First-principles data

- 4H-carborundum (space group P6₃mc, #186), Cd substitutional on Si, 4H polytype, charge 0, spin 1, on the hexagonal site of Si, about Cs symmetry, nucleus: Si with 4 C at 1.83 to 1.90 Å, 1.83 Å from the atom with the most spin, mean of 2 alike: PBEsol on HSE06 geometries (remark: the isotropic part lacks core polarization) Fermi-contact hyperfine coupling a for silicon-29 7.73 MHz, anisotropic part b of the silicon-29 hyperfine interaction (where A∥ = a + 2b) 0.12 MHz